freestanding anatase-phase (I41/amd) TiO2 nanosheet with (101) faces and 6 cation layers, 2×1 cell with bare faces: 1 Ge substituted for Ti, 39 Å² cell, dopant layer = outermost cation layer by one-shot HSE06 on r2SCAN+rVV10 orbitals and geometries (remark: not checked against measurements) -> solution energy (taking up rutile GeO2 and giving off rutile TiO2) 0.447 eV per Ge
unsupported (001) nanosheet comprising 6 cationic layers of antipolar Pbca-ZrO2, indexed on a 10.1 × 5.3 × 5.1 Å cell, clean surfaces, 1 Ge substituting for Zr per 53 Å² cell, dopants in the central layers by one-shot HSE06 on r2SCAN+rVV10 orbitals and geometries (remark: not checked against measurements) -> Ge doping energy ΔE with uptake of GeO2 (rutile) and release of ZrO2 (monoclinic) 1.086 eV per Ge